Computed values

According to DFT-r2SCAN, FeNi7B4 (Cmm2) (+3% shear strain between [001] and [010]) has a density of states within about 0.4 eV of the Fermi level of 0.625 states/eV per atom, a spin polarisation near the Fermi level of -17.67 % and a largest spin moment on one atom of 2.425 μB. According to DFT-HSE06, sigma-Ta2Al (P42/mnm) (+3.6% biaxial strain in the (110) plane) has a density of states within about 0.4 eV of the Fermi level of 0.447 states/eV per atom. According to DFT-PBEsol, FePt12In3 (P4/mmm) has a density of states within about 0.4 eV of the Fermi level of 0.709 states/eV per atom, a spin polarisation near the Fermi level of 0.42 %, a shear modulus (Hill average) of 76.83 GPa, a Young's modulus (Hill average) of 207.8 GPa, an elastic constant C11 of 309.4 GPa and an elastic constant C12 of 200.5 GPa. According to DFT (LDA), Th3P4-type La3S4 has a density of states within about 0.4 eV of the Fermi level of 0.645 states/eV per atom. At the DFT-PBEsol level, the niobium molybdenum arsenide NbMoAs4 (No. 10) (shear strain of +2.25% between the [010] and [001] directions) shows a density of states within about 0.4 eV of the Fermi level of 0.359 states/eV per atom, an energy relative to the unstrained cell of 3.230 meV/atom and a shear stress of 2.685 GPa. At the DFT-PBEsol level, the cadmium mercury telluride CdHg7Te8 (No. 12) (at p = 1 GPa) shows a density of states within about 0.4 eV of the Fermi level of 0.485 states/eV per atom. At the DFT-PBEsol level, the tin germanide SnGe5 (No. 11) shows a density of states within about 0.4 eV of the Fermi level of 0.070 states/eV per atom. According to DFT (LDA), HfPtMn intermetallic (No. 107) has a density of states within about 0.4 eV of the Fermi level of 0.749 states/eV per atom and a largest spin moment on one atom of 2.973 μB. At the DFT-HSE06 level, LuScTe2 (P-3m1) shows a density of states within about 0.4 eV of the Fermi level of 0.382 states/eV per atom. According to HSE03, SrCa3MgIn3 intermetallic (No. 166) (ordered, space group R-3m, 25% unlike pairs) has a density of states within about 0.4 eV of the Fermi level of 0.455 states/eV per atom. According to r2SCAN+SOC, HfNi6Ge6 (P6/mmm) has a density of states within about 0.4 eV of the Fermi level of 0.548 states/eV per atom. At the DFT-PBEsol level, Ta5Nb5Mn2 intermetallic (No. 47) shows a density of states within about 0.4 eV of the Fermi level of 1.028 states/eV per atom. At the DFT-PBEsol level, BaSrSi4 (P6/mmm) shows a density of states within about 0.4 eV of the Fermi level of 0.498 states/eV per atom. According to vdW-DF-cx, Sc8AsP3Te4 (No. 166) has a density of states within about 0.4 eV of the Fermi level of 0.445 states/eV per atom. At the DFT-PBEsol level, Cr2Pd3Pt3 intermetallic (No. 69) ((001)-layered antiferromagnetic order) shows a density of states within about 0.4 eV of the Fermi level of 1.312 states/eV per atom and a largest spin moment on one atom of 2.756 μB. According to DFT-r2SCAN, TiVNb16 intermetallic (No. 12) has a density of states within about 0.4 eV of the Fermi level of 1.409 states/eV per atom.